TiWAl4 in Amm2, (010) surface, 7.7 Å film
functional: PBE
⟨dNN⟩: 2.692 angstrom
distance between the top and bottom atomic planes of the slab: 6.224 angstrom
shortest interatomic distance d_min: 2.564 angstrom

(010) monoclinic Pt2S2SeTe surface in Cm, 7.5-Å-thick slab
functional: LDA
⟨dNN⟩: 2.379 angstrom
distance between the top and bottom atomic planes of the slab: 5.813 angstrom
shortest interatomic distance d_min: 2.249 angstrom

(010) monoclinic SSb2SeTe surface in P2_1/m, 4.1-Å-thick slab
functional: PBEsol
⟨dNN⟩: 2.550 angstrom
distance between the top and bottom atomic planes of the slab: 3.110 angstrom
shortest interatomic distance d_min: 2.419 angstrom

MnSe in Fm-3m, (001) surface, 10.5 Å film
functional: PBEsol
remark: not the ground state
⟨dNN⟩: 2.578 angstrom
distance between the top and bottom atomic planes of the slab: 8.177 angstrom
shortest interatomic distance d_min: 2.553 angstrom

(0001) hexagonal CdIn3 surface in P6_3/mmc, 13.5-Å-thick slab
functional: PBE
⟨dNN⟩: 3.299 angstrom
distance between the top and bottom atomic planes of the slab: 10.79 angstrom
shortest interatomic distance d_min: 3.283 angstrom

monoclinic HfSe4Zr in P2/c, 2D slab, 2 ML
functional: r²SCAN+D3(BJ)
⟨dNN⟩: 2.668 angstrom
thickness between the outermost atoms: 9.338 angstrom
average interlayer spacing: 6.211 angstrom

Mo3Nb2, (100) slab, parent-cubic {211} orientation, thickness of about 13 Å, with replacement of the outermost molybdenum by tantalum
functional: PBE
⟨dNN⟩: 2.704 angstrom
thickness between the outermost atoms: 11.62 angstrom
substituent–host NN distance in the slab: 2.645 angstrom

(100) monoclinic silicon carbide surface in C2/m, 5.0-Å-thick slab
functional: r2SCAN
⟨dNN⟩: 1.687 angstrom
distance between the top and bottom atomic planes of the slab: 3.294 angstrom
shortest interatomic distance d_min: 1.505 angstrom

(110) tetragonal AuInMnZr surface in P4mm, 9.8-Å-thick slab
functional: PBE
⟨dNN⟩: 2.765 angstrom
distance between the top and bottom atomic planes of the slab: 7.868 angstrom
shortest interatomic distance d_min: 2.588 angstrom

PtAgCuZn, (110) film, about 9 Å thick (on the ordered crystal's own axes), with Pd for the outermost Ag
functional: PBEsol
⟨dNN⟩: 2.590 angstrom
thickness between the outermost atoms: 6.928 angstrom
substituent–host NN distance in the slab: 2.588 angstrom

(0001) ilmenite magnesium titanate surface, 4.6-Å-thick slab
functional: PBEsol
⟨dNN⟩: 1.899 angstrom
distance between the top and bottom atomic planes of the slab: 3.090 angstrom
shortest interatomic distance d_min: 1.896 angstrom

(010) orthorhombic C5Ta4Zr surface in Immm, 4.5-Å-thick slab
functional: PBE
⟨dNN⟩: 2.169 angstrom
distance between the top and bottom atomic planes of the slab: 2.559 angstrom
shortest interatomic distance d_min: 2.135 angstrom

(010) monoclinic indium monotelluride surface in C2/m, 8.9-Å-thick slab
functional: PBEsol
⟨dNN⟩: 2.828 angstrom
distance between the top and bottom atomic planes of the slab: 9.836 angstrom
shortest interatomic distance d_min: 2.804 angstrom

Bi2Te2S in R-3m, sheet, 2 layers
functional: PBE+D3(BJ)
⟨dNN⟩: 3.006 angstrom
thickness between the outermost atoms: 16.85 angstrom
average interlayer spacing: 9.814 angstrom

(11-20) rhombohedral C2GeSi5 surface in R3m, 8.2-Å-thick slab
functional: PBEsol
⟨dNN⟩: 2.071 angstrom
distance between the top and bottom atomic planes of the slab: 8.358 angstrom
shortest interatomic distance d_min: 1.810 angstrom

AuSn4, (001) slab, thickness ~10 Å, Pb replacing the outermost Sn atoms
functional: PBE
⟨dNN⟩: 2.845 angstrom
thickness between the outermost atoms: 9.041 angstrom
substituent–host NN distance in the slab: 2.854 angstrom

(100) monoclinic yttrium niobate surface in P2_1, 10.4-Å-thick slab
functional: PBE
⟨dNN⟩: 1.996 angstrom
distance between the top and bottom atomic planes of the slab: 9.701 angstrom
shortest interatomic distance d_min: 1.825 angstrom

Ge2S7Se3Sn3, 2D slab
functional: PBEsol
⟨dNN⟩: 2.497 angstrom
thickness between the outermost atoms: 3.199 angstrom
a: 3.598 angstrom
b: 31.17 angstrom
average distance d_avg from Sn to the 6 nearest atoms: 2.591 angstrom
average distance d_avg from Ge to the 6 nearest atoms: 2.487 angstrom

(100) tetragonal MnNaP surface in P4/nmm, 3.8-Å-thick slab
functional: PBE
⟨dNN⟩: 2.458 angstrom
distance between the top and bottom atomic planes of the slab: 2.454 angstrom
shortest interatomic distance d_min: 2.221 angstrom

4Hc-TaSe2 in P63mc, sheet, 4 layers
functional: PBE+D3(BJ)
⟨dNN⟩: 2.595 angstrom
thickness between the outermost atoms: 22.04 angstrom
average interlayer spacing: 6.222 angstrom

HfZrC2 in R-3m, (10-10) surface, 5.7 Å film
functional: PBE
⟨dNN⟩: 2.141 angstrom
distance between the top and bottom atomic planes of the slab: 4.385 angstrom
shortest interatomic distance d_min: 2.126 angstrom

monoclinic MoSe4Ta in Cm, 2D slab, 2 ML
functional: PBE+D3(BJ)
⟨dNN⟩: 2.554 angstrom
thickness between the outermost atoms: 9.625 angstrom
average interlayer spacing: 6.245 angstrom

CaMg2Bi2 in P-3m1, (0001) surface, 15.2 Å film
functional: PBEsol
⟨dNN⟩: 2.944 angstrom
distance between the top and bottom atomic planes of the slab: 12.72 angstrom
shortest interatomic distance d_min: 2.810 angstrom

(100) orthorhombic Ge2PtTi surface in Pmn2_1, 7.4-Å-thick slab
functional: PBEsol
⟨dNN⟩: 2.521 angstrom
distance between the top and bottom atomic planes of the slab: 5.817 angstrom
shortest interatomic distance d_min: 2.424 angstrom